Computed values

Compound & Space group & Functional & Dense L/S contrast of the mask [%] & Mask ΔBF between two pitches [nm] \\
\hline
W$_2$IrB$_2$ & Immm & Meep, on r2SCAN & 95.4 & 5.5 \\
ScIr$_3$B$_4$ & P6$_3$/m & Meep, on r2SCAN & 96.1 & 5.8 \\
NbCuSi & Pnma & Meep, on r2SCAN & 94.1 & 5.9 \\
Nb$_5$SiSb$_2$ & Cmcm & Meep, on r2SCAN+rVV10 & 93.8 & 6.7 \\
ScW$_2$B$_6$ & R$\bar{3}$m & Meep, on r2SCAN & 97.6 & 5.6 \\
NiSi2 & Fm-3m & Meep, on r2SCAN & 92.8 & 7.0 \\
PrOs$_4$B$_4$ & P4$_2$/n & Meep, on r2SCAN & 96.1 & 5.9 \\
HfTaC$_2$ & R$\bar{3}$m & Meep, on r2SCAN & 96.9 & 5.1 \\
ThAu$_2$Sn & P6$_3$/mmc & Meep, on r2SCAN & 93.8 & 8.0 \\
MnOsAl$_3$ & P4/mmm & Meep, on r2SCAN & 94.8 & 5.8 \\
Ta$_2$VN$_3$ & P$\bar{6}$2m & Meep, on r2SCAN & 99.2 & 7.4 \\
HfIrSn & P$\bar{6}$2m & Meep, on r2SCAN & 94.1 & 6.5 \\